With MACE-MPA-0+D3(BJ) (machine-learned potential), we obtain for YLu3Zn4P4O4 in Pm a K_0 of 115 GPa. Calculations on BaMg2Ag2Ga2 in R-3m with GGA-PBEsol yield a K_0 of 49 GPa. Calculations on Ti2FePt in P4/mmm with GGA-PBEsol yield a K_0 of 209 GPa. With PET-OMat-S (machine-learned potential), we obtain for Ta4Co3Ru5Al4 in P-43m a K_0 of 215 GPa. With HSE06 hybrid DFT, we obtain for Nb2IrRh in P4/mmm a K_0 of 267 GPa. Calculations on Mg2Cd2HgSeTe4 in Cm with r2SCAN meta-GGA yield a K_0 of 40 GPa. With GGA-PBEsol, we obtain for NaLiMnI2Br2 in C2 a K_0 of 8 GPa. Calculations on Ag8Cu in P-1 with EAM (force field) yield a K_0 of 107 GPa. With CHGNet 0.3.0 (machine-learned potential), we obtain for CaFe2BiO6 in R3 a K_0 of 57 GPa. Calculations on Cd3Zn5Se4Te4 in R3m with GGA-PBEsol yield a K_0 of 51 GPa. With GGA-PBEsol, we obtain for KLaSSe in R3m a K_0 of 37 GPa. With SevenNet-0 (machine-learned potential), we obtain for pyrochlore Sc2Si2O7 a K_0 of 243 GPa. Calculations on TiMoN in P4/nmm with PET-MAD-S 1.6 (machine-learned potential) yield a K_0 of 238 GPa. With r2SCAN meta-GGA, we obtain for HgMg3Te4 in Pmm2 a K_0 of 38 GPa. Calculations on YAgPb2S4 in P2/m with GGA-PBEsol yield a K_0 of 70 GPa. Calculations on LiBaBiCl6 in P312 with SevenNet-l3i5 (machine-learned potential) yield a K_0 of 21 GPa.